Simulation summary

When AlBN$_{2}$ (No. 156) (-0.8% biaxial strain in the (0001) plane) is calculated with PBEsol, the cell length a is 2.828 Å, the length of lattice vector c is 4.683 Å, the volumetric mass density is 3.369 g/cc, the avg. NN distance r$_{NN}$ is 1.637 Å, the shortest Al–neighbor distance in the first coordination shell is 1.795 Å and the longest Al bond length in the first coordination shell is 1.891 Å.